[r2SCAN] strontium platinum silicide (SrPt3Si2) (No. 194), neutral silicon-on-platinum antisite defect (Si_{Pt}) (12-fold site), 36-atom cell, from the pure elements (remark: doubtful): formation energy E_f = 1.4 eV
[SevenNet-0 (machine-learned potential)] VSe2 (P63/mmc), neutral V vacancy (site 1 of 2), 36-atom cell, V-rich (remark: doubtful: it includes the strain energy of another functional's geometry): formation energy E_f = 2.9 eV
[LDA] Mo3SnS6Se2 (No. 156), neutral missing molybdenum atom (v_{Mo}) (site 3 of 3), 36-atom cell, from the pure elements (remark: doubtful: it includes the strain energy of another functional's geometry): formation energy E_f = 5.7 eV
[r2SCAN] RuCu4Al5 (Cm), neutral Ru-on-Al antisite (next to 5 Al, 5 Cu and 1 Ru), 30-atom cell, from the pure elements: formation energy E_f = 1.8 eV
[PBEsol] InAl2Sb3 (Pm), neutral Sb-on-In antisite (site 2 of 2), 48-atom cell, from the pure elements: formation energy E_f = 1.4 eV
[HSE06] Li2CrO2F (P-3m1), neutral F vacancy, 24-atom cell, from the pure elements (remark: not the ground state): formation energy E_f = 7.1 eV
[r2SCAN] tantalum tungsten molybdenum silicide (Ta2WMo2Si3) (No. 15), neutral molybdenum-on-silicon antisite defect (Mo_{Si}) (next to 4 Mo, 2 Si and 4 Ta), 32-atom cell, from the pure elements: formation energy E_f = 3.1 eV
[BEEF-vdW] SrB2NbO6 (No. 148), neutral missing oxygen atom (v_{O}), 30-atom cell, from the pure elements (remark: doubtful: it includes the strain energy of another functional's geometry): formation energy E_f = 5.2 eV
[PBEsol] PdGa5 intermetallic (No. 140), neutral gallium-on-palladium antisite defect (Ga_{Pd}), 24-atom cell, Pd-rich (remark: doubtful): formation energy E_f = 2.7 eV
[r2SCAN] calcium aluminum oxide (Ca2AlO4) (No. 139), neutral native calcium interstitial (Ca_{i}), 35-atom cell, from the pure elements (remark: doubtful): formation energy E_f = -4.3 eV
[r2SCAN] CdPd3O4 (Pm-3n), neutral Pd vacancy, 32-atom cell, from the pure elements: formation energy E_f = 1.3 eV
[r²SCAN+rVV10] TiSiO4 (No. 216), neutral silicon-on-titanium antisite defect (Si_{Ti}), 24-atom cell, from the pure elements (remark: doubtful: it includes the strain energy of another functional's geometry): formation energy E_f = 1.1 eV
[HSE06] YRh3Cu2 intermetallic (No. 191), neutral copper-on-rhodium antisite defect (Cu_{Rh}), 36-atom cell, from the pure elements (remark: doubtful: it includes the strain energy of another functional's geometry): formation energy E_f = -0.2 eV
[LDA] ordered ZrW0.5Mo1.5 (No. 166), neutral tungsten-on-molybdenum antisite defect (W_{Mo}), 24-atom cell, from the pure elements (remark: doubtful: it includes the strain energy of another functional's geometry): formation energy E_f = 0.0 eV
[HSE06] niobium tungsten molybdenum silicide (Nb2WMoSi8) (No. 35), neutral missing silicon atom (v_{Si}) (next to 1 Mo, 1 Nb, 5 Si and 3 W), 36-atom cell, from the pure elements (remark: doubtful: it includes the strain energy of another functional's geometry): formation energy E_f = 3.4 eV
[PBEsol] PdAu (Pmma), neutral Pd-on-Au antisite, 32-atom cell, Au-rich: formation energy E_f = 0.4 eV